Computed values

r²SCAN gives a Ga atom (bonded to 5 O; 3.80 Å from the defect) at an O vacancy holding one H (charge +1; as H on metal; the missing O was bonded to 2 In and 1 Ga; nearest metals Ga at 1.8 Å, In at 2.2 Å, In at 3.0 Å, Ga at 3.7 Å and Ga at 3.7 Å) in InGaZnO4 with an amorphous structure (remark: such values missed their lab check; a learned potential made the glass) a ⁷¹Ga quadrupole coupling constant (C_Q) of 14.0 MHz and a quadrupolar asymmetry parameter η_Q of 0.47.